Calculated properties

Ni3AgPb2Bi in Cm by DFT-r2SCAN -> mean distance from the Pb site to its 5 nearest neighbours 2.730 Å
Pb2LaNbO6 in C2/m by DFT-HSE06 -> mean distance from the Pb site to its 5 nearest neighbours 2.585 Å
LaY2Co4Pb2 in C2/m by DFT-r2SCAN -> mean distance from the Pb site to its 5 nearest neighbours 2.709 Å